Computed values

Compound & Space group & Theory & Result & expt. \\
\hline
Cu₂S₄TiZn & Pmn2₁ & HSE06 hybrid DFT & calculated direct band gap 1.92 eV & - \\
CaBeF₄ (calcium fluoroberyllate) & I4₁/amd & PBE0 & calculated direct band gap 11.05 eV; crystallographic density D_x 2.85 g/cm³; energy relative to competing phases -30 meV per atom & - \\
Ba₃O₉Zr₂ & Cmc2₁ & r2SCAN+rVV10 & calculated direct band gap 3.04 eV & - \\
LiNaTe & Pnma & HSEsol & calculated direct band gap 3.22 eV; crystallographic density D_x 3.67 g/cm³; energy relative to competing phases -23 meV per atom & - \\
Rb2AlTi2BO8 & P3 & HSE06 hybrid DFT & calculated direct band gap 6.03 eV & - \\
CoHK₂O₅V & Cc & r2SCAN+U & calculated direct band gap 3.10 eV & - \\
BeMoN₄Zn₂ & Pna2₁ & HSE06 hybrid DFT & calculated direct band gap 3.44 eV & - \\
Cs2TeI6 & Fm-3m & r2SCANh & calculated direct band gap 2.31 eV; crystallographic density D_x 4.58 g/cm³ & density 4.7 g/cm³ (cubic) \\